First-principles data

Formula  Functional  Remark  EA − EV [eV]
cubic phase of GaN grown with anion share 1 at 700 °C and containing magnesium impurities at 10^17 per cm³  VASP (PBEsol with hybrid band edges)  -  0.127
GaAs doped to 10^17.85 cm⁻³ with germanium, grown at 1000 °C in 10^−3.5 bar of hydrogen with the anion chemical potential a fraction 0 of the way from the anion-poor to the anion-rich limit, and subsequently annealed at 350 °C  HSE (33% exact exchange) with charged-cell correction  -  0.0522
ZnSe:N,Cl ([N] = 10^16.5 cm⁻³, [Cl] = 10^19.7 cm⁻³) grown at 900 °C with anion share 0  VASP (PBEsol)  -  0.0820
ZnTe:As (10% CdTe, [As] = 10^17.85 cm⁻³, growth temperature 1000 °C, anion share 0.5)  HSE (33% exact exchange) with PBEsol spin-orbit shift  -  0.0515
GeO2, doped with 10^18 cm⁻³ Al, grown at 1000 °C with anion share 0.9 and 10^0 bar of hydrogen  HSE (33% exact exchange) with charged-cell correction  hydrogen from H2 or its compound with the anion, whichever gives it the lower chemical potential  0.692
Cu2O, doped with 10^18.5 cm⁻³ Na, grown at 850 °C with anion share 1  VASP (PBEsol)  -  0.145
SnSe:Na (N_Na = 10^18.65 cm⁻³, T_growth = 430 °C, anion share = 1)  HSE (33% exact exchange)  -  0.00300
4H-SiC sample with 10^16.1 beryllium impurity atoms per cubic centimeter, grown at an anion share of 1 and a temperature of 2000 °C  HSE06 with charged-cell correction  -  0.377
GaSb doped to 10^20.37 cm⁻³ with zinc, grown at 700 °C in 10^−1 bar of hydrogen with the anion chemical potential a fraction 0.6 of the way from the anion-poor to the anion-rich limit, and subsequently annealed at 400 °C  HSE (33% exact exchange) with PBEsol spin-orbit shift  -  0.0106
WSe2:Nb (N_Nb = 10^20.6 cm⁻³, T_growth = 1100 °C, anion share = 0.65)  HSE06 with charged-cell correction  -  0.139
CuInSe2 containing 10^19 Zn atoms/cm³, grown at 850 °C, anion richness 1 (0 = anion-poor, 1 = anion-rich) and copper share 1  Ours   (r²SCAN)  -  0.0386
ZnO, doped with 10^17 cm⁻³ Ag, grown at 900 °C with anion share 1  VASP (PBEsol with hybrid band edges)  -  1.80